With RPBE//rev-vdW-DF2, we obtain for the surface reaction SiH3_ads → SiH2_ads + H_ads on single-crystal Mo(321) (remark: not checked against measurements) a reaction energy (each species adsorbed separately) of -0.48 eV. Calculations on an O atom (neighbours Ga at 1.88 Å (which has 4 O), Ga at 1.91 Å (4 O), Zn at 1.97 Å (3 O); 5.93 Å from the defect) at an O vacancy holding one H (charge 0; as H on metal; the missing O was bonded to 2 Ga and 2 Zn; nearest metals Zn at 1.8 Å, Zn at 2.2 Å, Ga at 2.7 Å, Ga at 3.1 Å and Ga at 3.4 Å) in amorphous In-Ga-Zn oxide (In:Ga:Zn = 1:3:6) with LAK on r2SCAN geometries (remark: a learned potential made the glass; this form is never the stable one in HSE06) yield a net s spin on the atom (in its PAW sphere) of 0.010 electrons and a net p spin on the atom (in its PAW sphere) of 0.058 electrons.